Computed values

Compound & Symmetry & Case & Theory & Remark & Result \\
\hline
F-terminated Si(100)-(2×1) (one F per dimer atom) & - & O atom (in CO2; bonded to C) of reacted CO2 (inserted into a surface Si-Si bond), 0.85 nm⁻² coverage & HSE06 ΔSCF on r²SCAN+rVV10 geometries & other products may be lower; less sure, as electrons probably drifted into a level that the hole pulls down & BE(O 1s) relative to E$_{vac}$ of the surface prior to adsorption (single-line experimental calibration) 537.30 eV \\
monoclinic hafnium oxide & P2$_1$/c & Mg$_{\mathrm{Hf}}$–Ti$_{\mathrm{Hf}}$ center, lowest formation energy configuration for each q & DD-r²SCAN & its two charges lie on unlike sites or axes; not checked against measurements & (0/-2) transition level above the valence band 1.75 eV; pressure derivative of the (0/-2) level position above the valence-band maximum 12 meV/GPa; ∂(E$_{CBM}$ − ε(0/-2))/∂P -4 meV/GPa \\
encounter complex in the gas-phase protolytic reaction of W(OH)2Cl3 with H2O yielding W(OH)3Cl2 and HCl & - & spin-1/2 state & r²SCAN-D4//ωB97X-D3(BJ) & not checked against measurements; strong spin-orbit coupling is left out & H$_{rel}$ (298 K, separated reactants as zero) -68.8 kJ mol⁻¹ \\
amorphous mixed oxide of indium, gallium and zinc in the atomic proportions 2:1:1 & - & O atom (bonded to 1 In and 2 Ga; 2.66 Å from the defect) at an O vacancy holding two H (charge 0; as two H on metals; the missing O was bonded to 3 In; nearest metals In at 1.9 Å, In at 2.1 Å, In at 2.3 Å, In at 3.1 Å and Ga at 3.4 Å) & r2SCAN meta-GGA & such values missed their lab check; a learned potential made the glass & NQCC C_Q for ¹⁷O 4.00 MHz; η (EFG) 0.39 \\